Simulation summary

Compound & Space group & System & Functional & Remark & Result \\
\hline
Sc2HfPt3SnSb2 & P-4m2 & - & r2SCAN+rVV10 & - & bulk modulus K 136 GPa \\
AlZr4C2 & Cmcm & (130)-oriented surface & r2SCAN & - & work function Φ 3.7 eV \\
Sc4Os7Ge6 & Im-3m & - & r2SCAN & - & bulk modulus K 200 GPa \\
La3SbN2 & Cmcm & - & r2SCAN & - & volume 25 Å³/atom \\
UYO4 & Fddd & - & r2SCAN & - & maximum local magnetic moment 0.89 μB; magnetisation μ0M 0.15 T; energy of the lowest non-ferromagnetic order relative to the ferromagnetic state 2 meV per magnetic atom \\
Al3YGd2Si2O10N2 & I41/a & - & r2SCAN & - & volume 11 Å³/atom \\
TiO2(HF)·H2O & P-1 & (001)-oriented surface & band alignment in G0W0 (on r2SCAN's bands) & about 1.5 eV more on a face of like energy & E_vac − E_VBM at the G0W0 level 9.53 eV; depth of the G0W0 conduction band minimum below the vacuum level at the most stable surface 4.35 eV \\
SnGe2F8 & P21/c & - & r2SCAN+rVV10 & - & volume 14 Å³/atom \\
GdCa6NaF16 & P-6m2 & - & r2SCAN0 & the magnetic order is undecided & total magnetic moment per atom 0.3 μB per atom \\
Ti11Ta7Sn9C12 & P31m & (0001) surface & r2SCAN & - & surface formation energy 0.5 J/m2 \\
TiNiF8 & C2/m & - & r2SCAN+rVV10 & - & crystallographic density Dx 3.79 g cm⁻³; decomposition energy (negative if stable) 71 meV per atom; E_coh per atom 4.25 eV per atom \\
ZnNi2Ge & Fm-3m & - & OFR2 & - & volume 12 Å³/atom \\